Simulation summary

Formula & Case & Method & Remark & Result \\
\hline
Hf(NH$_3$)I$_2$(a) → Hf(NH$_2$)I$_2$(a) + H(a) on HfN(100)-Hf/N & - & RPBE//rev-vdW-DF2 & the barrier may be too low, as DFT didn't follow the whole path & E$_a$ from the adsorbed reactant 0.67 eV \\
the reaction Mo(N(CH3)2)4* → Mo(N(CH3)2)3* + N(CH3)2* on Mo(110) precovered with 11.4 Si per nm² & 1.75 nm² cell & RPBE//rev-vdW-DF2 & includes a transfer of charge that depends on the cell, and is probably overstated; the surface itself rearranges; DFT didn't follow the whole path & E$_a$ from the adsorbed reactant 1.29 eV \\
dissociation of adsorbed CH$_3$C(CH)OH into adsorbed CH$_3$C(C)OH and H on Ir(100) & - & r2SCAN+rVV10//rev-vdW-DF2 & the same calculation in rev-vdW-DF2 missed its lab check & E$_a$ from the adsorbed reactant 0.60 eV \\
the reaction H2O* → OH* + H* on Ru(10-15) precovered with 2.4 Me-amd per nm² & 1.69 nm² cell, Me-amd: N,N'-dimethylacetamidinate & r2SCAN+rVV10//rev-vdW-DF2 & the same calculation in rev-vdW-DF2 missed its lab check on clean surfaces' barriers & E$_a$ from the adsorbed reactant 0.72 eV; reverse reaction barrier with respect to separately adsorbed products 1.49 eV \\
elementary step PtCl₂(CO)₂* → PtCl(CO)₂* + Cl* on the Si-precovered (15.8 per nm²) Si-terminated PtSi(011) surface, axes b < a < c & lateral cell area: 1.58 nm² & RPBE//rev-vdW-DF2 & the surface itself rearranges; an adsorbed state may be short-lived; the barrier may be too high, as the path starts above the reactants' lowest state; the saddle has no imaginary mode on a rigid slab; the search may have missed a lower arrangement of the layer; the saddle is mainly another motion than the bond's breaking & E$_a$ from the adsorbed reactant 0.30 eV \\
the reaction Rh(CH2CHCHCH)(Cp)* → Rh(Cp)* + CH2CHCHCH* on Rh(100) & - & optB88-vdW//rev-vdW-DF2 & the same calculation in rev-vdW-DF2 missed its lab check; an adsorbate's ring lies on the surface, and has nearly left its metal; the barrier may be too low, as DFT didn't follow the whole path & E$_a$ from the adsorbed reactant 0.87 eV \\
dissociation of adsorbed CH$_3$CH$_2$CH$_2$CH into adsorbed CH$_3$CH$_2$CH$_2$C and H on Pt(111) & - & r2SCAN+rVV10//rev-vdW-DF2 & the same calculation in rev-vdW-DF2 missed its lab check & E$_a$ from the adsorbed reactant 0.10 eV \\
the reaction Mo(N(CH3)2)2* → Mo(N(CH3)2)* + N(CH3)2* on Mo/Si-terminated tetragonal MoSi2(110) & - & RPBE//rev-vdW-DF2 & - & E$_a$ from the adsorbed reactant 1.50 eV \\
surface reaction N(CH$_3$)$_2$(a) → CH$_3$NCH$_2$(a) + H(a) on the Si termination of Mo$_3$Si(110) in the presence of 11.8 preadsorbed Si atoms per nm² & surface cell area 1.35 nm² & optB88-vdW//rev-vdW-DF2 & the same calculation in rev-vdW-DF2 missed its lab check on clean surfaces' barriers; the surface itself rearranges; the barrier may be too low, as DFT didn't follow the whole path & E$_a$ from the adsorbed reactant 1.49 eV; reverse reaction barrier with respect to separately adsorbed products 1.35 eV \\
surface reaction cyclo[CCHCHCHCH]* -> cyclo[CCCHCHCH]* + H* on the (131) face of C54 TiSi$_2$, Si/Ti-terminated, in the a < b < c setting & - & r2SCAN+rVV10//rev-vdW-DF2 & the same calculation in rev-vdW-DF2 missed its lab check & E$_a$ from the adsorbed reactant 0.94 eV \\
reaction Ru(cyclo[CCHCHCHCH])(Cp)* → Ru(Cp)* + cyclo[CCHCHCHCH]* on Al/Ru-terminated RuAl(110) & - & rev-vdW-DF2 & this method missed its lab check; an adsorbate's ring lies on the surface, and has nearly left its metal; the barrier may be too low, as DFT didn't follow the whole path & E$_a$ from the adsorbed reactant 0.75 eV \\
surface reaction Ni(CH$_2$CHCH$_2$)$_2$* → Ni(CH$_2$CHCH$_2$)(CH$_2$CHCH)* + H* on silicon-terminated NiSi$_2$(111) precovered with 5.2 CH$_3$/nm² & surface cell area 1.15 nm² & optB88-vdW//rev-vdW-DF2 & the same calculation in rev-vdW-DF2 missed its lab check on clean surfaces' barriers & E$_a$ from the adsorbed reactant 1.52 eV; TS energy vs. gas-phase reactant -0.21 eV; difference in gas-referenced transition-state energy between the covered and clean surfaces (covered − clean) 1.40 eV \\
reaction Sc(Me-amd)Cp2* → Sc(cyclo[CCHCHCHCH])(Me-amd)(Cp)* + H* on Al/Sc-terminated Al3Sc(111) precovered with 3.4 C2H5 per nm² & 2.03 nm² cell, Me-amd: N,N'-dimethylacetamidinate & r2SCAN+rVV10//rev-vdW-DF2 & the same calculation in rev-vdW-DF2 missed its lab check on clean surfaces' barriers & E$_a$ from the adsorbed reactant 1.45 eV; TS energy vs. gas-phase reactant 0.61 eV \\
the reaction CHOH* → HCO* + H* on Al-terminated D023-ZrAl3(110) & - & optB88-vdW//rev-vdW-DF2 & the same calculation in rev-vdW-DF2 missed its lab check & E$_a$ from the adsorbed reactant 0.66 eV \\
reaction AlH(CH$_3$)$_2$* → AlH(CH$_3$)* + CH$_3$* on the Al/Ir termination of IrAl(110) precovered by CH$_2$CHCH$_2$ at 2.9 per nm² & surface cell area 1.02 nm² & optB88-vdW//rev-vdW-DF2 & the same calculation in rev-vdW-DF2 missed its lab check on clean surfaces' barriers; the barrier may be far too high, as the path may not begin at the reactant's lowest pose & E$_a$ from the adsorbed reactant 1.16 eV; TS energy vs. gas-phase reactant -1.65 eV; difference in gas-referenced transition-state energy between the covered and clean surfaces (covered − clean) 0.71 eV \\
the reaction Co(iPr-amd)2* → Co(CH3CH(CH2)NC(CH3)NCH(CH3)CH3)(iPr-amd)* + H* on Co/Si-terminated CoSi(100) precovered with 5.1 Cl per nm² & 1.56 nm² cell, iPr-amd: N,N'-diisopropylacetamidinate & r2SCAN+rVV10//rev-vdW-DF2 & the same calculation in rev-vdW-DF2 missed its lab check on clean surfaces' barriers; the energy of spin polarization is rev-vdW-DF2's; includes a transfer of charge that depends on the cell, and is probably overstated; the surface itself rearranges; the layer rearranges into a higher form than its reference, and a lower one may exist; the slab's lower magnetic state isn't used; may be off by tenths of an eV, from the treatment of spin; may be bound too weakly, as this method favours another spin & E$_a$ from the adsorbed reactant 1.22 eV \\